{"compound": "monoclinic GeTcO4", "space_group": "P21/c, no. 14", "method": "HSE06", "calculated least direct gap [eV]": 2.84}
{"compound": "orthorhombic GaScSiO5", "space_group": "Pnnm, no. 58", "method": "r²SCAN", "formation energy [eV per atom]": -2.96}